We ran r²SCAN+rVV10 with HSE06 band edges on the rhombohedral cadmium cyanamide (011̄2)/cubic carbon(100) heterojunction and found that its barrier height for holes going from the film to the substrate is -0.256 eV and its barrier height for electrons going from the substrate to the film is -1.96 eV.
When cubic potassium chloride (100) with a cubic titanium nitride (100) overlayer is calculated with r²SCAN+rVV10 (remark: this method failed a lab check: work of separation), the work of separation (WoS) is 0.335 J/m2.
We ran r²SCAN+rVV10 on cubic barium zirconate (100) with a body-centered cubic vanadium(100) overlayer (remark: this method failed a lab check: work of separation) and found that its work of separation (WoS) is 2.95 J/m2.
We ran r²SCAN+rVV10 with HSE06 band edges on cubic calcium oxide (100) with a cubic zirconium nitride (100) overlayer (remark: this method failed a lab check: a barrier's change between two metals on one substrate) and found that its Ec − EF at the interface is 0.653 eV and its EF − Ev at the interface is 4.66 eV.
When the InGaAs (In content 31.25%)–indium phosphide heterointerface, (001) orientation, at the in-plane lattice constant of In₀.₂₅Ga₀.₇₅As is calculated with HSE06 + spin-orbit coupling, the barrier height for electrons going from the first layer to the second layer is 0.203 eV, the barrier height for holes going from the first layer to the second layer is 0.400 eV, the calculated band gap Eg of the first layer is 0.809 eV and the calculated band gap Eg of the second layer is 1.41 eV.
When orthorhombic calcium zirconate (100) with a cubic FeCo(110) overlayer, coincidence cell 2 is calculated with r²SCAN+rVV10 with HSE06 band edges (remark: this method failed a lab check: a barrier's change between two metals on one substrate), the Ec − EF at the interface is 1.29 eV and the EF − Ev at the interface is 4.35 eV.
We ran r²SCAN+rVV10 with HSE06 band edges on Fm-3m NaF(100) on I23 Bi12SiO20(100) and found that its barrier height for holes going from the film to the substrate is -2.41 eV and its barrier height for electrons going from the substrate to the film is 3.06 eV.
We ran r²SCAN+rVV10 with HSE06 band edges on P21/m HfS3(001) on P63/mmc InSe(0001) and found that its barrier height for holes going from the film to the substrate is -0.813 eV and its barrier height for electrons going from the substrate to the film is 0.00267 eV.
We ran r²SCAN+rVV10 on antifluorite sodium telluride (111) with a hexagonal niobium nitride (101̄0) overlayer, coincidence cell 2 and found that its minimum distance across the interface d_min is 2.46 angstrom and its interfacial dipole energy is 1.25 eV.
When LiHf₂Rh [#225] is calculated with DFT-PBEsol, the magnetic moment is 0.00 μB/atom.
We ran r²SCAN+rVV10 on tetragonal Zr₃GeO₈(001) with a cubic magnesium sulfide (100) overlayer and found that its work of separation (WoS) is 1.53 J/m2, its minimum distance across the interface d_min is 2.00 angstrom and its interfacial dipole energy is -0.536 eV.
We ran r²SCAN+rVV10 on cubic cadmium sulfide (111)A with a face-centered cubic platinum(111) overlayer and found that its minimum distance across the interface d_min is 2.23 angstrom and its interfacial dipole energy is 0.161 eV.
When hexagonal aluminum nitride (112̄0) with a TiAl3-type NbGa₃(112) overlayer is calculated with r²SCAN+rVV10 (remark: this method failed a lab check: work of separation), the work of separation (WoS) is 1.98 J/m2.
When cubic cesium bromide (110) with a cubic iron(110) overlayer is calculated with r²SCAN+rVV10 with HSE06 band edges (remark: this method failed a lab check: a barrier's change between two metals on one substrate), the Ec − EF at the interface is 1.86 eV and the EF − Ev at the interface is 3.71 eV.
When body-centered cubic tantalum(100) with a face-centered cubic gold(100) overlayer is calculated with r²SCAN+rVV10, the work of separation (WoS) is 4.28 J/m2, the minimum distance across the interface d_min is 2.77 angstrom and the work function difference (film minus the substrate) is 1.23 eV.
When LiPaN₂ [#141] is calculated with DFT-r2SCAN, the crystal density is 7.93 g/cm3, the signed distance to the hull of all other phases (positive above) is -105 meV/atom and the atomisation energy per atom is 5.97 eV atom⁻¹.
When orthorhombic GeAsSe(001) with a monoclinic bismuth vanadate (010) overlayer is calculated with r²SCAN+rVV10, the work of separation (WoS) is 0.354 J/m2, the minimum distance across the interface d_min is 3.06 angstrom and the interfacial dipole energy is 0.418 eV.
When the cubic lithium bromide (100)/orthorhombic BaSiN₂(010) heterojunction is calculated with r²SCAN+rVV10 with HSE06 band edges, the barrier height for holes going from the film to the substrate is -3.29 eV and the barrier height for electrons going from the substrate to the film is -1.29 eV.
We ran r²SCAN+rVV10 on cubic SiC₂N₄(110) with a face-centered cubic aluminum(110) overlayer (remark: this method failed a lab check: work of separation) and found that its work of separation (WoS) is 0.174 J/m2.
When MgV₃O₄ [#139] is calculated with DFT-r2SCAN, the formation enthalpy is -2.39 eV atom⁻¹.
We ran r²SCAN+rVV10 on cubic calcium telluride (100) with a pyrite copper disulfide (100) overlayer and found that its minimum distance across the interface d_min is 2.95 angstrom and its interfacial dipole energy is 0.580 eV.
We ran r²SCAN+rVV10 on Hf₂WC₃ [#194] (partner: Cu(111), face: (0 0 1)) and found that its adhesion energy per unit area on Cu(111) calculated with r2SCAN+rVV10 is 4.29 J/m2.
We ran r²SCAN+rVV10 with HSE06 band edges on Fd-3m ScNi2(100) on P42/mnm ZnF2(100) (remark: this method failed a lab check: a barrier's change between two metals on one substrate) and found that its Ec − EF at the interface is 0.540 eV and its EF − Ev at the interface is 5.61 eV.
We ran r²SCAN+rVV10 on monoclinic gallium oxide (100) with a 3C-Ag(110) overlayer (remark: this method failed a lab check: work of separation) and found that its work of separation (WoS) is 0.799 J/m2.
When TiO₂ [#139] is calculated with DFT-r2SCAN, the bulk elastic modulus is 198 GPa. As measured, TiO2 (rutile, P42/mnm) has a bulk modulus of 210 GPa (298 K).
When single-layer gallium selenide supported on magnesium(101̄0) is calculated with r²SCAN+rVV10, the work per unit area to rigidly separate the interface is 0.336 J/m2, the interfacial spacing is 2.86 angstrom, the work function Φ of the contact is 3.70 eV and the sheet-induced vacuum level shift is 0.106 eV.
We ran r²SCAN+rVV10 with HSE06 band edges on cubic zinc sulfide (111)A with a hexagonal titanium(0001) overlayer, coincidence cell 2 (remark: this method failed a lab check: a barrier's change between two metals on one substrate) and found that its Ec − EF at the interface is 0.911 eV and its EF − Ev at the interface is 2.49 eV. Measurements on Ti on ZnS find a Schottky barrier for electrons of 1.1 eV (300 K).
When tetragonal copper gallium sulfide (110) with a monoclinic strontium pyroborate (001) overlayer, coincidence cell 2 is calculated with r²SCAN+rVV10, the work of separation (WoS) is 1.03 J/m2, the minimum distance across the interface d_min is 1.93 angstrom and the interfacial dipole energy is -2.54 eV.
We ran r²SCAN+rVV10 with HSE06 band edges on the pyrochlore gadolinium stannate (110)/polar orthorhombic zirconia(110) heterojunction (remark: 4f levels left out) and found that its barrier height for holes going from the film to the substrate is -0.427 eV and its barrier height for electrons going from the substrate to the film is -1.37 eV.
When the GeSn (Sn content 6.25%)–GaAsSb (Sb content 31.25%) heterointerface, (110) orientation, at the in-plane lattice constant of GaAs is calculated with HSE06 + spin-orbit coupling, the barrier height for holes going from the first layer to the second layer is 0.260 eV, the calculated band gap Eg of the first layer is 0.483 eV and the calculated band gap Eg of the second layer is 0.940 eV.
We ran r²SCAN+rVV10 on tetragonal copper indium diselenide (110) with an orthorhombic calcium stannate (001) overlayer and found that its work of separation (WoS) is 1.19 J/m2, its minimum distance across the interface d_min is 2.11 angstrom and its interfacial dipole energy is -0.779 eV.
We ran r²SCAN+rVV10 with HSE06 band edges on Fm-3m BaF2(111) on F-43m AlSb(111)A, fit 3 and found that its barrier height for holes going from the film to the substrate is -5.84 eV and its barrier height for electrons going from the substrate to the film is 1.44 eV.